Calculated properties

compound	symmetry	system	method	remark	result
Ca and Sn co-doped wurtzite GaN (12.5% and 12.5% of cation sites, respectively)	-	fully relaxed, one Ga36Ca6Sn6N48 SQS, lowest unconstrained polarization switching pathway found for 48 f.u.	HSE06 on r²SCAN+rVV10 geometries	not checked against measurements	ferroelectric switching barrier 78.7 meV per formula unit
bare β-Ga2O3(010)	-	ordered monolayer of the phosphonic acid C6H7O3P (R-PO(OH)2 → RPO3H* + H*, R = phenyl, H* on a surface anion), 4.37 molecules per nm², 3 per cell	rev-vdW-DF2	not checked against measurements; the uncoated surface has a lower, rebuilt form; protons moved, so the layer isn't quite the equation's product	reaction energy per molecule relative to the uncoated surface and gas-phase molecules (negative = favorable) -3.42 eV; SAM formation energy per area vs the unfunctionalized surface and gas-phase precursor (favorable when negative) -14.9 eV/nm²
the reaction Mo((CH3)3CN)2(N(CH3)2)2* → Mo(CH3C(CH2)(CH3)N)((CH3)3CN)(N(CH3)2)2* + H* on Si-terminated Mo5Si3(110)	-	-	optB88-vdW//rev-vdW-DF2	this method puts whole depositions too far uphill	energy change of the surface reaction, each species adsorbed on its own -0.18 eV
CdTe (cadmium telluride)	-	As_Te defect, net spin moment: 1 μB for charge 0, 0 μB for charge -1	HISS + one-dimensional multiphonon theory with HSE06 coupling	one charge is never the lowest (negative U); from an extrapolated curve; near or past the s-wave limit, so it only shows fast capture; such values missed their lab check badly, and real capture can be far faster	hole capture cross section by direct multiphonon emission at 300 K for the defect in charge state -1 1.8e-12 cm²
γ-InSe (R3m) with Br on 2% of the Se sites (3.4×10²⁰ cm⁻³)	-	bulk layered crystal, periodic array of neutral dopants, site beside 3 In (in its layer's upper half, along z), at the undoped r2SCAN+rVV10 lattice, site symmetry 3m, no spin-orbit coupling	LAK on r²SCAN+rVV10 geometries	not checked against measurements; another form is close in energy, and other methods may prefer it	rigid-band Fermi level above the CBM of the pristine host at the same electron density 0.608 eV; DOS at the Fermi level in the rigid-band approximation (undoped host, same electron density) 4e+21 per eV per cm³
Ru(0001) slab with an ordered (2×2) overlayer of O adatoms in threefold hcp positions (¼ monolayer)	-	surface Ru atom (bonded to H and 9 Ru, and to Si of the adsorbate; 1.1 Å below the adsorbate-free surface's top heavy atom) beside reacted SiH2(NHtBu)2 (split into C8H20N2Si (on O and Ru) and 2 × H (on Ru)), at a coverage of 0.57/nm²	r²SCAN on r²SCAN+rVV10 geometries	other products may be lower	Bader effective charge of ruthenium in the ground state -0.18 e; q_Bader(Ru) with the core hole (hole charge included) -0.46 e
amorphous Si3N4 with 4.3 NH2 and 4.3 NH per nm²	-	etch step (*N)SiF3 + HF(g) + HF(g) → *NH + HF(g) + SiF4(g) (HF breaking the last Si-N back bond, with a second HF as the proton's relay; once the site has reacted with 2 HF), four-coordinate silicon site, initial bond distances 1.58, 1.58 and 1.58 Å to fluorine and 1.67 Å to nitrogen, 1.16 nm² cell	transition-state theory on r²SCAN+rVV10	this method missed its lab check on barriers; a higher saddle may lie on the way; its edge-sharing tetrahedra may be unusually reactive; one patch of a glass that a learned potential made; one site of one small amorphous model; the products lie above the transition state; the surface is metastable, as it has a lower form	log10(k/s⁻¹) from the adsorbed state at 25 °C -11.0; log10(k/s⁻¹) from the adsorbed state at 250 °C -1.2; log10(k/s⁻¹) from the adsorbed state at 600 °C 4.0
α-alumina	R-3c, rhombohedral	Ta_i defect, charge +1, spin 1, about S6 symmetry, nucleus: Al with 6 O at 1.82 to 2.01 Å, 2.87 Å from the atom with the most spin, mean of 6 alike	PBEsol on HSE06 geometries	the sign means little, as η is near 1	e²qQ/h of ²⁷Al 3.13 MHz
a single Mn adatom at a close-packed step of Ni(100)	-	-	transition-state theory on RPBE	the same calculation in r2SCAN+rVV10 missed its lab check on barriers; the prefactor is assumed, and may be tenfold off	rate constant k(25 °C) per path for descent of the step by the exchange mechanism 0.063 s⁻¹; rate constant k(100 °C) per path for descent of the step by the exchange mechanism 36 s⁻¹; rate constant k(250 °C) per path for descent of the step by the exchange mechanism 49000 s⁻¹; rate constant k(400 °C) per path for descent of the step by the exchange mechanism 2.7e+06 s⁻¹
bixbyite indium oxide	Ia-3, cubic	Ga_In-Va_In pair, 6-fold O-coordinated In site (mean distance 2.19 Å) and 6-fold O-coordinated In site (mean distance 2.19 Å), total magnetic moment 2 μB for q = +1 and 1 μB for q = 0	HSE06 + one-dimensional multiphonon theory	the same atoms are lower as another defect; the carrier changes its orbital on the way; the host also self-traps holes; from an extrapolated curve; such values missed their lab check badly, and real capture can be far faster	hole capture cross section by direct multiphonon emission at 300 K for the defect in charge state 0 3e-15 cm²; hole capture cross section by direct multiphonon emission at 150 K for the defect in charge state 0 5e-15 cm²; hole capture cross section by direct multiphonon emission at 450 K for the defect in charge state 0 2.2e-15 cm²; hole capture coefficient Cp at 300 K by direct multiphonon capture, initial charge state 0 1.6e-08 cm³/s; activation energy of the hole capture cross section near 300 K for charge state 0 -0.02 eV
hydroxylated α-cristobalite SiO2(101) (single silanols, 4.9 OH/nm²)	-	band of the symmetric C-H stretch of CH2 bonded to C and Mo (one mode per cell) at the reacting site after the step O-MoCl4* + BEt3 → O-MoEtCl3* + BEt2Cl (earlier: MoCl5 binds at O-H and loses Cl as HCl), 1.6 nm² supercell	r²SCAN+rVV10	such values missed their lab check in r2SCAN+rVV10; the product may have lower forms	harmonic normal-mode frequency 3083 cm⁻¹; band position with Morse anharmonic correction 2955 cm⁻¹; harmonic wavenumber with deuterium substituted for hydrogen 2235 cm⁻¹
reaction CH3OH* → CH3* + OH* on Rh(211) precovered with 1.7 (MeCp) per nm²	-	1.78 nm² surface supercell	harmonic transition-state theory on rev-vdW-DF2	this method missed its lab check on clean surfaces' barriers; the layer has a lower arrangement that the search missed; a lower path, on which other bonds change too, may exist	log10 k_fwd (s⁻¹) at 200 °C -3.3; log10 k_fwd (s⁻¹) at 300 °C -0.5; log10 k_fwd (s⁻¹) at 400 °C 1.5; lg(k_rev/s⁻¹) at 300 °C, site-normalised, unit coverages -9.7; log10 of the probability of reaction per impinging gas molecule at 300 °C, provided the layer does not block it -9.9
AlAs (aluminum arsenide)	-	Te_As-Va_Al pair, minimum-energy configuration at every charge state	DD-r²SCAN	the spin is unsure; not checked against measurements	(-/0) charge transition level above the VBM 0.86 eV; pressure coefficient of the (0/-1) transition level relative to the valence band maximum -16 meV/GPa; pressure coefficient of EC − ε(0/-1) -2 meV/GPa
4H-SiC	P63mc	S on C's site next to interstitial N, on the hexagonal site of C, net spin 1 μB at charge 0 and 0 μB at charge -1, in a metastable form at charge -1	HISS	one charge is never the lowest (negative U)	mass-weighted structural difference ΔQ = (Σ mi ΔR_i²)^½ between charge states 0 and -1 1.01 amu^½ Å; max. atomic displacement, 0/-1 0.12 Å
CHCCCHO(ads) → CHCCCO(ads) + H(ads) on the Ir(100) surface	-	-	rev-vdW-DF2	this method missed its lab check	activation barrier relative to the adsorbed reactant 0.64 eV
unsupported ultrathin film of rutile-phase TiO2 (P42/mnm) consisting of 6 cation planes parallel to (110)	-	1 Hf_Ti in a bare 2×1 cell of 38 Å², dopants in the innermost layers	r²SCAN on r²SCAN+rVV10 geometries	not checked against measurements	solution energy (taking up monoclinic HfO2 and giving off rutile TiO2) 0.571 eV per Hf; absolute difference in vacuum-level step between the doped and undoped films 0.22 eV
In-Ga-Zn oxide (amorphous, 2:1:3 metal atomic ratio)	-	O atom (bonded to 1 Ga and 3 Zn; 3.04 Å from the defect) at an O vacancy (charge 0; the missing O was bonded to 1 In and 2 Zn; nearest metals Zn at 1.2 Å, In at 1.8 Å, Zn at 2.5 Å, Zn at 3.3 Å and Zn at 3.3 Å)	HSE06 on r²SCAN geometries	such values missed their lab check; a learned potential made the glass	¹⁷O C_Q -2.83 MHz
monoclinic Hf0.5Zr0.5O2 of space group P21/c doped with Al at a 6.25% cation-site fraction and Cl at a 3.12% anion-site fraction	-	stress-free, Hf15Zr15Al2O62Cl2 SQS supercell, one configuration	r²SCAN+rVV10	not checked against measurements	smallest of the three pseudocubic lattice parameters 5.136 Å; second-longest pseudocubic lattice parameter 5.152 Å; largest pseudocubic lattice parameter 5.365 Å
one N atom on free-standing monolayer h-BN, 21.8° tilt grain boundary (pentagons and heptagons, B–B bonds)	-	landing site on approach from the lower side, the relaxed defect's two faces being inequivalent (one labelled upper)	HSE06-D3(BJ) on r²SCAN+rVV10 geometries	the gap may be that of the cell's other boundary	calculated Eg at Γ (96-atom periodic sheet) 2.39 eV
substitutional Mg on the Mo site in amorphous Mo2C	-	mean value over the sites sampled	r²SCAN	a learned potential made the glass	Bader charge on the Mg atom 1.59 e; volume assigned to magnesium by Bader partitioning of the charge density 4.9 Å3; Mg magnetic moment 0 μB; distance from Mg to its nearest neighbor 2.25 Å
bare Al(100) slab	-	one impact of a neutral 25 eV Ar atom, normal incidence, aimed 0.1 Å from the topmost Al atom, impact parameters 0.10 Å to top-layer Al and 1.90 Å to Al lying 2.1 Å below the top, slab temperature 0 K, depth measured from the topmost host atom (negative above it)	r²SCAN molecular dynamics	one trajectory, not a mean	projectile depth position (t = 63.2 fs) -0.61 Å; projectile depth position (t = 105.3 fs) -0.41 Å; projectile depth position (t = 147.7 fs) -0.59 Å; projectile depth position (t = 190.6 fs) -1.17 Å; projectile depth position (t = 245.1 fs) -2.44 Å; projectile depth position (t = 268.5 fs) -3.06 Å
Al-terminated θ-CuAl2(001) precovered with 2.2 hfac per nm², with AlCl3 adsorbed	-	1.83 nm² cell, hfac: hexafluoroacetylacetonate	RPBE//rev-vdW-DF2	the same calculation in rev-vdW-DF2 missed its lab check on clean surfaces; the layer rearranges into a lower form than its reference; the search may have missed a lower arrangement of the layer; the clean surface's cell may differ in width	ΔΔE_ads vs. clean surface (positive = weaker binding) 1.49 eV
cleavage of the Si-N bond in Si(NHSiH3)2(NH2)-NH2 (Si3N4 cluster model) by aqueous HF in the presence of HCl	-	1 M pre-complexed etchant, +3 explicit H2O, associative route	ωB97M-V/SMD//B3LYP-D4	this method missed its lab check; ωB97M-V's Si-N barriers are far below those from measured etch rates	gas-phase electronic energy term in the Gibbs free energy barrier ΔG‡ at 25 °C 57.4 kJ/mol; solvation contribution to the Gibbs free energy of activation (implicit solvent, 25 °C) 2.5 kJ/mol; ΔZPVE term in ΔG‡ (25 °C) -6.4 kJ/mol; thermal enthalpy contribution to the Gibbs free energy of activation at 25 °C 0.0 kJ/mol; −TΔS contribution to ΔG‡ at 25 °C 0.1 kJ/mol
amorphous ternary oxide containing gallium and zinc in a mole ratio of 5 to 1	-	Ga atom (neighbours O at 1.87, 1.87, 1.88 and 1.91 Å; nearest metal Ga at 3.06 Å; 4.56 Å from the defect) at an O vacancy holding one H (charge 0; as H on metal; the missing O was bonded to 2 Ga and 1 Zn; nearest metals Ga at 1.8 Å, Zn at 2.0 Å, Ga at 2.2 Å, Ga at 2.6 Å and Ga at 2.8 Å)	HSE06 on r²SCAN geometries	a learned potential made the glass; it may ionize in a larger cell; this form is never the stable one in HSE06	s-orbital spin population in the atom's PAW sphere 0.011 electrons; p-projected spin density integrated over the atomic PAW sphere 0.007 electrons; net spin of d character in the atom's projector augmented-wave sphere 0.002 electrons
cubic VC (vanadium carbide)	Fm-3m, cubic	[111] tensile deformation with full transverse and shear relaxation	r²SCAN	run without spin, though a magnetic state lies lower at the highest stress; past the first instability in r2SCAN	transverse strain ε_[1-10] under an applied tensile strain of 10% -1.9 %; transverse strain ε_[1-10] under an applied tensile strain of 12.5% -2.3 %; transverse strain ε_[1-10] under an applied tensile strain of 15% -2.7 %; transverse strain ε_[1-10] under an applied tensile strain of 17.5% -3.2 %; transverse strain ε_[1-10] under an applied tensile strain of 20% -3.7 %; transverse strain ε_[1-10] under an applied tensile strain of 22.5% -4.3 %
amorphous ternary oxide containing indium and zinc in a mole ratio of 5 to 1	-	In atom (bonded to 5 O; 3.41 Å from the defect) at an O vacancy (charge +2; the missing O was bonded to 3 In; nearest metals In at 2.2 Å, In at 2.4 Å, In at 2.7 Å, Zn at 2.9 Å and In at 3.4 Å)	HSE06 on r²SCAN geometries	such values missed their lab check, which had only other elements; a learned potential made the glass	¹¹⁵In NMR quadrupolar coupling parameter C_Q 96 MHz
oxidation of the Si–C bond in low-k OSG (modeled as a Si(OSiH3)(OH)2-CH3 cluster) by H2SO5 in water	-	3 extra explicit H2O, preassociated etchant at 1 mol/L, multistep oxidation	ωB97M-V/SMD//B3LYP-D4	this method missed its lab check	E_elec(RC) rel. to isolated reactants -47.3 kJ/mol; ΔE_elec of TS1 (Si–O formation, H transfer) vs. separated reactants 27.5 kJ/mol; electronic energy of the intermediate (IM, adduct) relative to the separated-reactant asymptote 18.7 kJ/mol; electronic energy of the exit-channel complex relative to the separated-reactant asymptote -394.2 kJ/mol
bare w-ZnO(10-10)	-	surface Zn atom (bonded to 3 O, and to O of the adsorbate; level with the adsorbate-free surface's top heavy atom) beside intact adsorbed EtOH, at a coverage of 0.75/nm²	HSE06 ΔSCF on r²SCAN+rVV10 geometries	-	Zn 2p3/2 core-level shift with respect to the substrate line 0.20 eV
the reaction SiH3N(CH3)2* → N(CH3)2* + SiH3* on Si-terminated C54-TiSi2(111) precovered with 3.7 N(CH3)2 per nm²	-	1.36 nm² cell	harmonic transition-state theory on r²SCAN+rVV10//rev-vdW-DF2	the same calculation in rev-vdW-DF2 missed its lab check on clean surfaces' barriers; the layer rearranges into a higher form than its reference, and a lower one may exist; the barrier may be far too high, as the top wasn't joined to the reactant; no saddle, as the path falls straight to the products; may be too fast, as any rise to the separated fragments isn't counted	log10 of the probability of reaction per impinging gas molecule at 300 °C, provided the layer does not block it -13.1
diffusion of the interstitial B along the Σ11 (113)[1-10] symmetric tilt grain boundary in fluorite NiSi2	-	-	RPBE	not checked against measurements; a path might leave an antisite behind; some host atoms leave their sites in the lowest form	migration activation energy Ea,m parallel to [1-10] 1.06 eV; lowest-direction migration energy relative to bulk 0.87 eV; migration barrier in the easiest direction minus the bulk's, plus the segregation energy -1.78 eV
AlN (aluminum nitride)	-	Cl_N defect, M_tot = 1 μ_B at q = +1, M_tot = 0 μ_B at q = 0, metastable state at q = 0	DD-r²SCAN	-	mass-weighted structural difference ΔQ = (Σ mi ΔR_i²)^½ between charge states +1 and 0 1.47 amu^½ Å; max. atomic displacement, +1/0 0.14 Å
cyclo[CCHCHCHCH] adsorbed on Ni-terminated δ-Ni2Si(100) (axes b < a < c) precovered with 15.3 Si per nm²	-	1.05 nm² surface supercell	rev-vdW-DF2	-	shortest adsorbate-to-substrate C–Si bond distance 1.88 Å; largest C-C bond length inside the adsorbate 1.50 Å; d_max(C-H) within the adsorbate 1.10 Å